elemental silicon, fluorine on a lattice site (FSi), neutral charge state, 1 unpaired electron, off-site F, resembling a vacancy–interstitial pair; DFT-PBEsol (remark: rough, as its spin state depends on the k-points; rough, as an atom is too loosely held to be harmonic); stretching force constant between F and Si (the nearest Si among the neighbors of F and of its starting site) 18.4 eV/Å²; stretching force constant between F and Si (the 2nd to 3rd nearest Si among the neighbors of F and of its starting site) 0.1 eV/Å²; stretching force constant between F and Si (the 4th nearest Si among the neighbors of F and of its starting site) 0.6 eV/Å²
gas-phase reaction SnMe3(NHMe) → SnHMe3 + HN=CH2; ωB97M-V//PBE0-D3(BJ) (remark: not checked against measurements); reaction enthalpy at 298 K 102.6 kJ/mol; Gibbs energy of reaction at 298 K and 1 bar 60 kJ/mol; Gibbs energy of reaction at 500 K and 1 bar 30 kJ/mol; Gibbs energy of reaction at 700 K and 1 bar 0.0 kJ/mol
gas-phase reaction Ir(MeCp)(cod) → Ir(MeCp) + cod, cod: 1,5-cyclooctadiene; a collision-limit estimate on ωB97M(2)//PBE0-D3(BJ) (remark: not checked against measurements); log10 of an upper bound on the high-pressure rate constant in s⁻¹ (200 °C) -37.5; log10 of an upper bound on the high-pressure rate constant in s⁻¹ (300 °C) -27.2; log10 of an upper bound on the high-pressure rate constant in s⁻¹ (400 °C) -20.0
a-Al₂O₃ with an OH site density of 7.2 sites/nm², reaction O-H* + HfI4 → O-HfI3* + HI, 1.11 nm² supercell, gas pressure 10 Pa; transition-state theory on optB88-vdW//r2SCAN+rVV10 (remark: r2SCAN+rVV10 missed its lab check on sticking probabilities; a higher saddle may lie on the way; a lower path may exist; one patch of a glass that a learned potential made; other bonds change too; the slab has a lower form); log10 of the reverse rate constant in s⁻¹ (250 °C) 11.7; log10 of the reaction probability per collision (250 °C) 0.0
the reaction (CH3)2NNH2* → N(CH3)2* + NH2* on N-terminated ε-TaN(10-11); optB88-vdW//rev-vdW-DF2 (remark: the same calculation in rev-vdW-DF2 missed its lab check); activation barrier from the adsorbed reactant 0.28 eV; energy of the transition state relative to the gas-phase reactant -1.86 eV
the gas-phase reaction Zr(NHtBu)4 → Zr(NHtBu)3 + NHtBu; ωB97M(2)//PBE0-D3(BJ) (remark: not checked against measurements); bond dissociation enthalpy at 298 K 391.7 kJ/mol
a-SiO₂/a-InGaZnO₄ stack (model 2), Si atom (bonded to 4 O at 1.61 to 1.62 Å; 6.1 Å into the amorphous SiO2 from the interface) in a stack; HSE06 ΔSCF (remark: atoms' shifts narrowly missed their lab check; one small model of the interface; the frozen core made Si's shifts 12% too large in test molecules); core-level Si 2p binding-energy shift (relative to the mean line inside the amorphous SiO2) 0.22 eV
InGaZnO₄ quenched into the amorphous state at 3 K ps⁻¹, 17 O atoms (those within 4 Å of the defect) at an O vacancy holding one H (charge -1; as H on metal; the missing O was bonded to 2 In, 1 Ga and 1 Zn; nearest metals In at 1.3 Å, In at 2.1 Å, Ga at 2.3 Å, Zn at 2.7 Å and Ga at 3.4 Å); DFT (r2SCAN) (remark: not checked against measurements; a learned potential made the glass; metals trap two of the electrons, and in HSE06 such forms are almost never as stable as charge +1; without the cell's charged background, about 0.2 eV higher per unit of positive charge); mean initial-state O 1s binding-energy shift (relative to the same atoms without the defect) 0.09 eV
thermal ALD of NiAl on Al/Ni-terminated NiAl(110) from Ni(EtCp)2, then AlI3, then H2, doses: 10 Pa for 2 s then 100 Pa for 10 s then 100 Pa for 10 s, with 5 s purges; a mean-field microkinetic model on optB88-vdW//rev-vdW-DF2 (worse than guessing on published processes) (remark: this model missed its lab check; growth from the precursor alone may be false; the model has no sink for the precursor's carbon, so any that stays limits growth; no growth of NiAl, with solid C favoured; that may be false, as this functional puts deposition too far uphill); net Al growth per cycle (100 °C) 0.00 atoms/nm²; net Ni growth per cycle (100 °C) 0.00 atoms/nm²
P-doped Σ5 (210)[001] symmetric tilt grain boundary in fcc Ir, substituted for Ir, areal solute concentration 3.03 atoms/nm²; PBEsol + Landauer transport (remark: the same calculation in r2SCAN missed its lab check on pure metals' clean boundaries; may not be converged); specific resistance added to the clean boundary's 0.245 fΩ m²; specific resistance 0.693 fΩ m²; mean electron reflection probability 58.8 %; Landauer conductance per area 0.8487 ×10¹⁵ S/m²
N on O's site in amorphous In-Zn oxide (In:Zn = 1:5), at an O site originally bonded to Zn at 1.90 Å, Zn at 1.91 Å, Zn at 1.92 Å, In at 2.30 Å; DFT (r2SCAN) (remark: a learned potential made the glass; not checked against measurements, and a related check on crystals missed; a single hole may be bound too weakly; one site in one model; may include the glass's own relaxation; the holes would rather be in the valence band); transition level below conduction band (+1/0) 1.00 eV; transition level above valence band (+1/0) -0.09 eV
reaction Ru(acac)3* + H* → Ru(acac)2* + Hacac* on Ru(0001), Hacac: acetylacetone (enol), acac: acetylacetonate; r2SCAN+rVV10//rev-vdW-DF2 (remark: this method puts whole depositions too far uphill; an adsorbed state has a lower form, perhaps behind a barrier); reaction energy (each species adsorbed separately) -1.38 eV
reaction HI* + O* → OH* + I* on Ru/Si-terminated CsCl-type RuSi(110); RPBE//rev-vdW-DF2 (remark: not checked against measurements); reaction energy (each species adsorbed separately) -1.47 eV
bare W(110) surface, MoOCl4 adsorbed on a full inhibitor layer of butanal (bound by butanal → C4H7O* + ½ H2; 4.0 per nm²), in-plane cell area 1.48 nm²; r2SCAN+rVV10 (remark: it binds more strongly between the inhibitors; the adsorbed precursor is ionized, so this holds only at about one per cell); shortest distance from the molecule's Cl to an inhibitor's H 2.72 Å; height of the precursor's Mo above the undisturbed layer's top heavy atom 1.0 Å; net Bader charge of the adsorbed molecule -0.73 e
unmodified HfO₂(1̄11) in the monoclinic phase, ordered monolayer of the phosphonic acid C11H26NO3P (R-PO(OH)2 → RPO3H* + H*, R = 11-aminoundecyl, H* on a surface anion), Γ = 2.29 molecules nm⁻², 1/cell; rev-vdW-DF2 (remark: this kind of calculation missed its lab check; protons moved, so the layer isn't quite the equation's product); monolayer thickness (from the uncoated surface's top atom to the molecules', not counting H) 8.3 Å
a-GaZnO (Ga:Zn = 1:5), O atom (bonded to 1 Ga and 3 Zn at 1.87 to 2.08 Å), defect-free, melt-quenched sample 1; LAK on r2SCAN geometries (remark: such values missed their lab check; a learned potential made the glass); quadrupole coupling C_Q of ¹⁷O -2.87 MHz
bare α-quartz SiO2(0001), closed by siloxane bridges, band of the antisymmetric C-H stretch of CH3 bonded to N (the 4th highest in wavenumber of 4 such; 4 modes per cell) at the reacting site after the step Hf(NEtMe)4 → Hf(NEtMe)3* + NEtMe*, 1.4 nm² per periodic cell; r2SCAN+rVV10 (remark: the product may have lower forms); mean length of the stretching bonds 1.100 Å; Cartesian force constant between the bond's two atoms (along the bond) 27.5 eV/Å²
SrRuO₃/t-PbTiO₃ (P4mm)/SrRuO₃ (001) junction with SrO-terminated electrodes at zero bias (short circuit), 17 cation planes thick, ending in TiO2, cubic perovskite SrRuO3 strained to fit the film, abrupt single-domain model, with Al in place of all the outermost cations at its top interface, polarized toward the top interface; PBEsol on r2SCAN+rVV10 geometries (remark: the same calculation in HSE06 missed its lab check; carriers spilled into the film in r2SCAN+rVV10, so barriers and fields reflect a pinned band edge, not the interface); electron barrier (interface that the polarization points away from) 1.68 eV; electron barrier (interface that the polarization points toward) 0.75 eV; hole barrier (interface that the polarization points away from) -0.02 eV; hole barrier (interface that the polarization points toward) 0.91 eV
an isolated pair of neutral N and Ta atoms, lowest electronic state found, spin-unrestricted; scalar-relativistic r2SCAN; expectation value of S² (0.2 Å apart) 0.00; expectation value of S² (0.25 Å apart) 0.00; expectation value of S² (0.3 Å apart) 0.00; expectation value of S² (0.35 Å apart) 0.00; expectation value of S² (0.4 Å apart) 0.00; expectation value of S² (0.45 Å apart) 0.00
Ti vacancy in a stack of monoclinic HfO2(010) between TiN(001) electrodes, interface 1, first electrode layer from the oxide, 5 nitrogen and 1 oxygen neighbours, N = 9.4×10¹³ cm⁻²; DFT (r2SCAN) (remark: one site in one model; not checked against measurements); formation energy at the electrode's Fermi level (against hcp Ti) 4.27 eV
P21/c HfO₂ with 6.25% of the cations replaced by Ce, in-plane lattice fixed to the polar phase's (001) plane at 0% biaxial strain, most stable orientation of this phase, one Hf₃₀Ce₂O₆₄ special quasirandom structure; DFT (LDA) (remark: not checked against measurements); energy relative to the polar Pca21 film -27.6 meV per formula unit
amorphous In-Ga-Zn oxide (In:Ga:Zn = 2:3:1), 13 O atoms (those within 4 Å of the defect) at interstitial H (charge -1; as H on metal; nearest metals In at 1.8 Å, In at 2.1 Å, Ga at 2.9 Å, In at 3.0 Å and Ga at 3.4 Å); DFT (r2SCAN) (remark: not checked against measurements; a learned potential made the glass; usually not the lowest form at this charge; without the cell's charged background, about 0.2 eV higher per unit of positive charge); mean initial-state O 1s binding-energy shift (relative to the same atoms without the defect) -0.25 eV
the reaction MoO2I2* → MoOI2* + O* on Si-terminated Mo3Si(110); rev-vdW-DF2 (remark: it probably has a faster way to split); Mo-O distance in the transition state (breaking bond) 2.68 Å; magnitude of the transition state's imaginary frequency (rigid slab) 214 cm-1; net Bader charge on the adsorbate in the transition state -2.68 e; zero-point correction to the forward barrier -0.03 eV
otherwise H-terminated 4H-SiC(0001̄), reaction C2H4(g) → C2H4* (addition to dangling bonds; one C atom bonds to each site) at two neighbouring top atoms (bare C and bare C), in-plane supercell area 0.98 nm²; RPBE//r2SCAN+rVV10 (remark: not checked against measurements; a structure isn't fully relaxed; its electronic state is in doubt); adsorption energy before reaction (negative if bound) 0.17 eV